DFT results

bare monoclinic HfO2(001), surface Hf atom (bonded to H and 6 O; 1.1 Å below the adsorbate-free surface's top heavy atom) beside reacted trisilylamine (split into H8NSi3 (on Hf and O) and H (on Hf)), coverage 0.95 per nm² by PBEsol ΔSCF on r2SCAN+rVV10 geometries (remark: its lab check passed, but had no case like this; the surface is metastable, as it has a lower form; other products may be lower; less sure for a transition metal in a compound) → Hf 4f7/2 chemical shift referenced to the substrate's own Hf 4f7/2 line 0.00 eV